When a ferroelectric Pca2_1 Hf0.5Zr0.5O2(001) film sandwiched between Ti-terminated TiN(111) electrodes under short-circuit conditions (8 cation planes thick, ordered alloy, rock-salt TiN strained to fit the film, abrupt single-domain model, polarization counted from cubic fluorite, polarized from bottom to top, with one added H atom between cation planes 6 and 7 from the bottom, one per 79 Å², neutral cell) is calculated with r2SCAN+rVV10 (remark: not checked against measurements; the film became distorted at an interface), the shortest relaxed H–Zr distance from the added H is 2.05 Å, the shortest relaxed H–O distance from the added H is 2.20 Å and the shortest relaxed H–Hf distance from the added H is 2.02 Å.
When Te on As's site next to a vacancy of In in CuAu-I ordered InGaAs2 (P-4m2) (an ordered alloy, in its lowest form at each charge) is calculated with DD-r2SCAN (remark: not checked against measurements), the P_min (q = -2, EF at VBM), lowest principal value of the elastic dipole tensor Pij (P > 0 for expansion) is -8.9 eV, the intermediate principal value of the force dipole tensor (elastic dipole, positive for dilation of the crystal) in the -2 charge state, EF at the valence band top is -7.6 eV and the P_max(q = -2, EF = E_VBM), largest eigenvalue of the elastic dipole tensor (positive = expansion) is -1.2 eV.
We ran hybrid DFT (HSE06) on free-standing GaS monolayer with Pb at the Ga site (remark: a lower bound, as the guest's own compounds aren't counted; not checked against measurements) and found that its formation energy in charge state 0, Ga-rich conditions, with Pb in equilibrium with fcc Pb is 2.39 eV and its formation energy in charge state 0, S-rich conditions, with Pb in equilibrium with fcc Pb is 0.84 eV.
When an O atom (bonded to 3 In and 1 Zn; 3.24 Å from the defect) at interstitial H (charge -1; as a hydroxyl; nearest metals Ga at 2.4 Å, Ga at 2.5 Å, Zn at 2.5 Å, In at 2.7 Å and In at 2.7 Å) in amorphous In-Ga-Zn oxide (In:Ga:Zn = 3:2:1) is calculated with LAK on r2SCAN geometries (remark: such values missed their lab check; a learned potential made the glass; it may ionize in a larger cell; metals trap two of the electrons, and in HSE06 such forms are almost never as stable as charge +1), the ¹⁷O NMR quadrupolar coupling parameter C_Q is 2.03 MHz.
We ran ωB97M-V//ωB97X-D3(BJ) on the pre-reaction complex of the gas-phase protolysis HfF4 + CH3CH(CH3)OH → Hf(CH3CH(CH3)O)F3 + HF (S = 0) (remark: not checked against measurements) and found that its relative enthalpy at 298 K (vs. separated reactants) is -96.3 kJ/mol.
We ran DFT (r2SCAN) on a Zn atom (bonded to 4 O at 1.89 to 2.00 Å) in amorphous In-Zn mixed oxide with a molar In-to-Zn ratio of 1:3 (melt-quench model no. 7, without defects) (remark: such values missed their lab check; a learned potential made the glass) and found that its ⁶⁷Zn quadrupole coupling constant (C_Q) is -16.2 MHz and its ηQ is 0.70.
When a C atom (bonded to 3 F, and to Si of the surface) of intact adsorbed CF3 on clean NiSi(010) (Pnma setting, b the shortest axis) (adsorbed at a surface density of 0.89 × 10¹⁴ per cm²) is calculated with PBEsol ΔSCF on r2SCAN+rVV10 geometries (remark: not checked against measurements; the thin slab distorts; the surface is metastable, as it has a lower form; at best metastable, as a reacted form is lower), the XPS chemical shift of C 1s vs. C bonded to 4 H in CH4(g) (adsorbate-free surface work function added) is 3.99 eV.
When an added Ni atom in a-Al3O3N (total charge +2, EF halfway between the band edges, sample mean over cells with the metal at each cell's lowest-energy site) is calculated with HSE06 on r2SCAN geometries (remark: not checked against measurements; a learned potential made the glass; the glass settled further in some cells), the E_sol (ref. free Ni atom) is -2.15 eV.